DFT results

HSE run on Ba2SrIn (space group P4/mmm, tetragonal) finished: Debye temperature from elastic constants = 141.2 K
GGA-PBEsol run on CaLaZnNbO6 (space group P1, triclinic) finished: Debye temperature from elastic constants = 435.6 K
GGA-PBEsol run on Li2BeSnS4 (space group I-4) finished: Debye temperature from elastic constants = 339.6 K
r²SCAN run on Sc3GaAl2N6 (space group P-3m1) finished: Debye temperature from elastic constants = 848.0 K
GGA-PBEsol run on Li2TlPBr6 (space group R-3, rhombohedral) finished: Debye temperature from elastic constants = 160.0 K
GGA-PBEsol run on SrPbSSe (space group R3m, rhombohedral) finished: Debye temperature from elastic constants = 240.9 K
GGA-PBEsol run on InB2As2Sb (space group Imm2, orthorhombic) finished: Debye temperature from elastic constants = 335.6 K
PET-OMat-S+D3(BJ) (machine-learned potential) run on NaLiCdSnS3Se (space group P1, triclinic) finished: Debye temperature from elastic constants = 182.5 K
LDA run on Be2CuGaTe4 (space group I-42m, tetragonal) finished: Debye temperature from elastic constants = 281.9 K
GGA-PBEsol run on HfPtCu2 (space group P4/mmm, tetragonal) finished: Debye temperature from elastic constants = 210.4 K
PBEsol+D3(BJ) run on KTlS (space group P3m1, trigonal) finished: Debye temperature from elastic constants = 153.6 K
GGA-PBEsol run on B7NSb6 (space group R3) finished: Debye temperature from elastic constants = 510.7 K
GGA-PBEsol run on Cs2TeCl4Br2 (space group I4/mmm, tetragonal) finished: Debye temperature from elastic constants = 130.0 K
GGA-PBEsol run on Nb3VSn2 (space group Amm2, orthorhombic) finished: Debye temperature from elastic constants = 387.2 K
PET-OMat-S (machine-learned potential) run on Sc2SeS (space group R-3m, rhombohedral) finished: Debye temperature from elastic constants = 389.8 K
PET-MAD-S 1.6 (machine-learned potential) run on AlB3N2As2 (space group Cmm2, orthorhombic) finished: Debye temperature from elastic constants = 668.6 K
MACE-MPA-0 (machine-learned potential) run on InGa2As2Sb (space group Cm) finished: Debye temperature from elastic constants = 228.8 K
GGA-PBEsol run on TiNbRu (space group I4mm, tetragonal) finished: Debye temperature from elastic constants = 454.5 K
GGA-PBEsol run on La2CF2 (space group P-3m1, trigonal) finished: Debye temperature from elastic constants = 360.4 K
GGA-PBEsol run on NaAg2Cl3 (space group I4/mmm, tetragonal) finished: Debye temperature from elastic constants = 192.2 K
GGA-PBEsol run on yttrium orthovanadate (space group P2/c, monoclinic) (remark: doubtful: it relaxed to a cell whose proportions differ from the given one's by over 8%) finished: Debye temperature from elastic constants = 503.6 K
GGA-PBEsol run on RbCa2TaO5 (space group Immm, orthorhombic) finished: Debye temperature from elastic constants = 457.3 K
GGA-PBEsol run on CsAg2Cl2I (space group P21/m, monoclinic) finished: Debye temperature from elastic constants = 96.23 K
GGA-PBEsol run on Sc4In3GaO12 (space group P-1, triclinic) finished: Debye temperature from elastic constants = 483.0 K
PET-OMat-S (machine-learned potential) run on GaAl2As2Sb (space group Cm, monoclinic) finished: Debye temperature from elastic constants = 322.2 K
GGA-PBEsol run on PbZn5S4Te2 (space group Cm, monoclinic) finished: Debye temperature from elastic constants = 184.0 K
GGA-PBEsol run on Ti2VSn (space group P4/mmm, tetragonal) finished: Debye temperature from elastic constants = 393.3 K
EAM (force field) run on Co3Pt3Ni2 (space group Fmmm, orthorhombic) finished: Debye temperature from elastic constants = 285.3 K
PET-OMAD-S (machine-learned potential) run on ScInS2 (space group R-3m, rhombohedral) finished: Debye temperature from elastic constants = 309.6 K
HSE12s run on CrAlCl6 (space group R-3) finished: Debye temperature from elastic constants = 412.9 K
HSE run on TiRh2Cu (space group P4/mmm, tetragonal) finished: Debye temperature from elastic constants = 431.9 K
LDA run on LaSc2Cu (space group P4mm, tetragonal) finished: Debye temperature from elastic constants = 238.4 K